DFT results

| crystal | case | method | remark | result |
|---|---|---|---|---|
| melt-quenched amorphous InGaZnO$_{4}$ (quench rate 3 K/ps) | O atom (bonded to 1 Ga and 3 Zn; 2.58 Å from the defect) at interstitial H (charge -1; as H on metal; nearest metals Zn at 1.8 Å, In at 2.0 Å, In at 2.4 Å, Ga at 2.7 Å and Ga at 2.7 Å) | r2SCAN meta-GGA | such values missed their lab check; a learned potential made the glass; usually not the lowest form at this charge | ¹⁷O NMR quadrupolar coupling parameter C_Q 1.81 MHz; quadrupolar asymmetry parameter η$_{Q}$ 0.68 |
| amorphous In-Zn oxide (In:Zn = 1:1) | O atom (bonded to 2 In and 2 Zn; 3.08 Å from the defect) at an O vacancy (charge 0; the missing O was bonded to 2 In and 1 Zn; nearest metals In at 1.7 Å, Zn at 1.7 Å, In at 1.8 Å, Zn at 3.4 Å and Zn at 3.5 Å) | HSE06 on r²SCAN geometries | such values missed their lab check; a learned potential made the glass | ¹⁷O NMR quadrupolar coupling parameter C_Q -2.92 MHz |
| amorphous In-Ga-Zn oxide (In:Ga:Zn = 1:3:2) | O atom (bonded to 1 In and 2 Ga at 1.84 to 2.12 Å), defect-free, quenched sample 5 | r²SCAN with semicore states | such values missed their lab check; a learned potential made the glass | ¹⁷O NMR quadrupolar coupling parameter C_Q 6.04 MHz |
| amorphous 1:2:1 indium-gallium-zinc oxide | O atom (of a hydroxyl; neighbours In at 2.12 Å (which has 6 O), In at 2.31 Å (6 O); H at 0.967 Å; 0.97 Å from the defect) at interstitial H (charge +1; as a hydroxyl; nearest metals In at 2.7 Å, Ga at 2.9 Å, In at 2.9 Å, Ga at 3.2 Å and Ga at 3.3 Å) | LAK on r²SCAN geometries | such values missed their lab check; a learned potential made the glass; includes a lasting rearrangement of the glass | ¹⁷O NMR quadrupolar coupling parameter C_Q -6.71 MHz; quadrupolar asymmetry parameter η$_{Q}$ 0.19 |
| amorphous 1:1:2 indium-gallium-zinc oxide | O atom (bonded to 2 In and 1 Zn; to 2 In and 2 Zn without the defect; 2.41 Å from the defect) at an O vacancy holding two H (charge 0; as two H on metals; the missing O was bonded to 1 In and 3 Zn; nearest metals Zn at 1.8 Å, In at 2.1 Å, Zn at 2.1 Å, Zn at 2.6 Å and Zn at 3.5 Å) | HSE06 on r²SCAN geometries | such values missed their lab check; a learned potential made the glass | ¹⁷O NMR quadrupolar coupling parameter C_Q 4.19 MHz |
| amorphous 1:3:6 indium-gallium-zinc oxide | O atom (bonded to 2 Ga and 1 Zn at 1.77 to 1.91 Å), defect-free, melt-quenched sample 4 | r2SCAN meta-GGA | such values missed their lab check; a learned potential made the glass | ¹⁷O NMR quadrupolar coupling parameter C_Q 4.86 MHz; quadrupolar asymmetry parameter η$_{Q}$ 0.79 |
| amorphous In-Ga-Zn oxide (In:Ga:Zn = 2:3:1) | O atom (bonded to 2 In and 1 Ga; 3.48 Å from the defect) at an O vacancy holding one H (charge -1; as H on metal; the missing O was bonded to 1 In and 2 Ga; nearest metals Ga at 1.6 Å, Ga at 2.2 Å, In at 2.5 Å, Ga at 2.7 Å and Ga at 3.5 Å) | HSE06 on r²SCAN geometries | such values missed their lab check; a learned potential made the glass; it may ionize in a larger cell; metals trap two of the electrons, and in HSE06 such forms are almost never as stable as charge +1 | ¹⁷O NMR quadrupolar coupling parameter C_Q 5.94 MHz |
| non-crystalline In-Ga oxide of metal composition In:Ga = 1:1 | O atom (bonded to 4 In at 2.15 to 2.23 Å), defect-free, melt-quenched sample 3 | r2SCAN meta-GGA | such values missed their lab check; a learned potential made the glass | ¹⁷O NMR quadrupolar coupling parameter C_Q -2.35 MHz; quadrupolar asymmetry parameter η$_{Q}$ 0.18 |
| non-crystalline In-Ga oxide of metal composition In:Ga = 1:5 | O atom (bonded to 1 In and 2 Ga; 2.77 Å from the defect) at an O vacancy (charge +2; the missing O was bonded to 3 Ga; nearest metals Ga at 1.7 Å, Ga at 2.1 Å, Ga at 2.2 Å, Ga at 2.4 Å and Ga at 3.2 Å) | HSE06 on r²SCAN geometries | such values missed their lab check; a learned potential made the glass | ¹⁷O NMR quadrupolar coupling parameter C_Q 4.27 MHz |